Calculated properties

formula	system	method	remark	length of the Cl–La bond formed in the reaction, in the product geometry [angstrom]
LaF3(0001)	ligand transfer F* + TiCl4 → Cl* + TiFCl3, which hands Cl to a top La atom (originally bonded to 9 F), lateral cell area of 1.33 nm²	r2SCAN+rVV10	other bonds change too	2.92